## CdGeK<sub>2</sub>O<sub>4</sub>(100) surface (#82), 11.8 Å film
vdW-DF2 results
ionization energy: 6.00 eV

## Al4NAs3 (C2), neutral Al interstitial, 48-atom cell
HLE17 results
density of states within about 0.4 eV of the Fermi level: 0.064 states/eV per atom

## Cu<sub>2</sub>Se<sub>3</sub>Si (#44), neutral missing selenium atom (v<sub>Se</sub>) (next to 3 Cu and 1 Si), 30-atom cell
HSEsol results
density of states within about 0.4 eV of the Fermi level: 0.014 states/eV per atom

## Cr2Co (I4/mmm), (101) surface, 9.4 Å film
hybrid DFT (HSE06) results
calculated band gap: 0.00 eV

## CeNi<sub>2</sub>P<sub>2</sub> (#139)
DFT (PBEsol) results
remark: doubtful: the average over energy may be far from the value at the Fermi level itself, and can even change the other way
density of states within about 0.4 eV of the Fermi level: 1.608 states/eV per atom

## Hf<sub>2</sub>S<sub>8</sub>TaZr (#8), arsenic incorporated on the sulfur sublattice (As<sub>S</sub>) (site 6 of 8), 1 in 16
rVV10 results
substitution energy: 1.91 eV

## elemental sulfur (#154), lead substitutional (Pb<sub>S</sub>), 1 in 54
M08-SO results
calculated widest gap near the Fermi level: 4.970 eV
calculated gap between filled and empty levels: 4.970 eV
measured: undoped S (Fddd): band gap = 2.6 eV (300 K)

## ordered Sn<sub>0.5</sub>Si<sub>2</sub>Ge<sub>1.5</sub>C(100) surface (#44), 7.0 Å film
GAM results
electron affinity: 4.31 eV

## ordered Ba<sub>0.5</sub>Sr<sub>0.5</sub>TlI<sub>3</sub> (#146), neutral missing iodine atom (v<sub>I</sub>) (site 1 of 2), 30-atom cell, from the pure elements
DFT (r2SCAN) results
formation energy: 3.61 eV

## Cd2GeAs4 (Pnma), Pd substituting for Cd, 1 in 8
MGGAC results
remark: doubtful
calculated widest gap near the Fermi level: 0.234 eV
calculated gap between filled and empty levels: 0.234 eV

## Cs<sub>2</sub>Se<sub>4</sub>TlV (#121)
DFT (PBEsol) results
formation energy: -0.87 eV per atom

## monoclinic lanthanum orthoniobate, germanium incorporated on the niobium sublattice (Ge<sub>Nb</sub>), 1 in 4
SOGGA11 results
net spin moment of the cell: 1 μB
largest spin moment on one atom: 0.137 μB